Simulation summary

Compound & Case & Method & ³³S nuclear quadrupole coupling constant [MHz] & Integrated spin magnetization in the atom's Voronoi volume [electrons] \\
\hline
wurtzite AlN & sulfur-zirconium pair (S_N–Zr_Al), charge 0, spin 1, about C3v symmetry, nucleus: S with 3 Al at 2.19 Å and 1 Zr at 2.43 Å, part of the defect, 2.43 Å from the atom with the most spin & DD-PBE0 on HSE06 geometries & 3.65 & 0.141 \\